r2SCAN molecular dynamics predicts that the recoil ejection of F from the surface of F-passivated 2×1 Si(100) surface with each dimer atom capped by a single F (outermost F atom with 1 F-Si bond to the surface, 6.914 eV recoil along the outward surface normal, 1.18 nm² cell, 0 K, single trajectory) has a height gained by the fluorine atom after 6.73 fs of 0.53 Å, a height gained by the fluorine atom after 14.89 fs of 1.06 Å, a height gained by the fluorine atom after 25.39 fs of 1.58 Å, a height gained by the fluorine atom after 36.52 fs of 2.01 Å, a height gained by the fluorine atom after 52.98 fs of 2.52 Å and a height gained by the fluorine atom after 72.05 fs of 3.03 Å.